DFT results

RPBE//r²SCAN+rVV10 run on TiN(111), with a full layer of O in the places of the next N, and H on one O in three, reaction O-H* + HfCp(NMe2)3 → O-Hf(C5H5)(NMe2)2* + HNMe2 (with further changes of bonds; HfCp(NMe2)3 = (cyclopentadienyl)tris(dimethylamido)hafnium), 0.93 nm² cell (remark: not checked against measurements; other bonds change too) finished: overall reaction energy, separated reactants to separated products = -1.25 eV